First-principles data

KInH in R-3m by PET-MAD-S 1.6 (machine-learned potential) => min. optical phonon freq. at Γ (imag. as negative) 99.25 1/cm
LuBiO4 in P2/c, No. 13 by SevenNet-l3i5 (machine-learned potential) (remark: doubtful) => min. optical phonon freq. at Γ (imag. as negative) 54.74 1/cm
Mn3Sb2 in R-3m, No. 166 by DFT (PBEsol) => min. optical phonon freq. at Γ (imag. as negative) 84.56 1/cm
RhNiCuGa in F-43m, No. 216 by MACE-MPA-0 (machine-learned potential) => min. optical phonon freq. at Γ (imag. as negative) 163.8 1/cm